Calculated properties

strained cells' levels (r2SCAN, without spin-orbit coupling) run on Na5AgI4 (I4/mmm) finished: holes' deformation potential = 1.0 eV
strained cells' levels (r2SCAN, without spin-orbit coupling) run on monoclinic diindium triselenide (Cc, #9) finished: holes' deformation potential = 2.1 eV
strained cells' levels (r2SCAN, without spin-orbit coupling) run on tetragonal As4BeMgSi2 (I-4, #82), temperature: 900, bands: hse06, carriers: holes, doping: 19 finished: holes' deformation potential = 1.8 eV
strained cells' levels (r2SCAN, without spin-orbit coupling) run on trigonal Bi4GeTe7 (P-3m1, #164) finished: holes' deformation potential = 5.4 eV